DFT results

Task: estimate the r²SCAN result for NaC4 in #71.
Answer: elastic shear modulus 54 GPa and E-modulus 128 GPa

Task: estimate the Meep, on r2SCAN result for CoMn5S4 in Pm (gap: own, wavelength: 193, period: 100, width: 30, height: 150).
Answer: wire-grid PER at 193 nm 29.9 dB and wire-grid polarizer transmittance at 193 nm 27 %

Task: estimate the r2SCAN+D4 result for HfSe in P4/nmm.
Answer: largest plasma energy ħω_p along any direction 3.28 eV, bulk resistivity times mean free path, ρ_0λ 25.0 10⁻¹⁶ Ω m², resistivity × electron MFP, best axis 21.0 10⁻¹⁶ Ω m² and (ρλ)_max (worst axis) 40.5 10⁻¹⁶ Ω m²

Task: estimate the r2SCAN+rVV10 result for ZnGa2SiSb4 in #82 (temperature: 300).
Answer: c-axis lattice thermal conductivity at room temperature from the Boltzmann transport equation with r2SCAN 21.80 W/(m K)

Q: What does r²SCAN give for CaHfNi2Sb2 in #122 (temperature: 300)?
A: The c-axis lattice thermal conductivity at room temperature from the Boltzmann transport equation with r2SCAN is 4.36 W/(m K).

Q: What does HSE06+D3 give for BaCdZnSb2 in #62?
A: The average volume per atom is 28 Å^3/atom.

Q: What does r²SCAN give for Zr2NbBeB5 in #156?
A: The ρ(300 K) for 8 nm × 8 nm wire from r2SCAN is 36.7 uOhm cm.

Task: estimate the r²SCAN result for Ti3NbO7N in #8.
Answer: average volume per atom 12 Å^3/atom